DFT results

We ran r2SCAN shifted to the HSE06 gap + SOC on Bi1 Cs2 Sb2 (Fmmm) and found that its calculated absorption onset energy minus bandgap is 0.07 eV, its optical absorption edge at 10 μm⁻¹ (direct transitions only) is 0.95 eV, its absorption coefficient at 589 nm from direct transitions is 16 per μm and its ideal PCE at 0.5 μm absorber thickness (direct transitions only) is 9.6 %.

We ran r2SCAN+rVV10 on In1 Na1 Po2 (I4/mcm) and found that its electron effective mass is 0.20 m₀.

When Ca4Rh2Zn3 (C2/m) is calculated with r²SCAN (remark: metallic, and in good metals electrons carry most of the heat), the B/G is 2.07, the longitudinal acoustic velocity is 4.05 km s⁻¹, the sound velocity vT (shear mode) is 2.20 km s⁻¹, the vm is 2.45 km s⁻¹, the ΘD is 256 K and the theoretical minimum κL is 0.58 W m⁻¹ K⁻¹.

When Pd4 Se1 (P-421c) is calculated with r²SCAN, the lightness (L*) is 75, the color coordinate a* is 4, the b* (CIELAB color) is 3 and the chroma C* is 4.